Calculated properties

[TM] LuScB4 (Pmmm): N(E) within ~0.4 eV of E_F = 0.288 states/eV per atom, excess enthalpy over a mechanical mixture of P6/mmm ScB2 and P6/mmm LuB2 = 5.803 meV per atom
[rSCAN] silver bromide (AgBr3) (R-3m, No. 166): atomic volume = 31.4 Å³ per atom
[DFT-r2SCAN] strontium copper oxide (Sr2CuO4) (I4/mmm, No. 139): volumetric mass density = 5.535 g cm⁻³, mean nearest-neighbor separation = 2.081 angstrom, unit-cell parameter a = 3.851 angstrom, unit-cell edge length c = 12.25 angstrom, average distance from the Cu site to its 6 nearest neighbors = 1.921 angstrom [measured: a = 3.795, c = 12.507 Å (oxygen content 4-δ)]
[LC-ωPBE] LuSb2O4Cl (P4/mmm), +1.6% biaxial strain in the (100) plane: computed minimum direct energy gap = 7.064 eV
[DFT-PBEsol] A15 V3Pt (Pm-3n) (remark: without LO-TO splitting): highest optical phonon frequency at Γ = 294 cm-1
[PBEsol on HSE06 bands with spin–orbit coupling] ZnAlSbS (R3m, No. 160) (remark: doubtful): mean mobility of electrons over crystal directions at 300 K = 371.0 cm² V⁻¹ s⁻¹, 300 K electron mobility parallel to the basal plane = 312.4 cm² V⁻¹ s⁻¹, c-axis component of the electron mobility tensor at 300 K = 488.2 cm² V⁻¹ s⁻¹, 300 K hole mobility μ_p, avg. over crystal directions = 181.0 cm² V⁻¹ s⁻¹, hole mobility perpendicular to the c axis at 300 K = 243.8 cm² V⁻¹ s⁻¹, mobility of holes in the c direction at 300 K = 55.35 cm² V⁻¹ s⁻¹
[r2SCANh] GeTe (Pmn2_1, No. 31): computed minimum direct energy gap = 1.155 eV
[r2SCAN+SOC] YLu2F3Br6 (C2/m, No. 12): computed bandgap energy = 4.06 eV
[DFT-PBEsol] Sc-Au-In compound Sc4Au3In (R-3m, No. 166): elastic tensor component C33 = 174.7 GPa, elastic tensor component C44 = 28.53 GPa, ν (Hill average) = 0.352, v_L (polycrystal) = 4.000 km s⁻¹, isotropic aggregate V_S = 1.913 km s⁻¹, elastic Debye temperature θ_D = 237.8 K
[r2SCAN+D4] gallium aluminum nitride (Ga6AlN7) (R3m, No. 160): computed bandgap energy = 2.39 eV
[DFT-PBEsol] LiCaZrAu (F-43m): atomic volume = 20.7 Å³ per atom
[DFT-PBEsol] PbGe4SiN8 (R3m, No. 160): B_0 = 213 GPa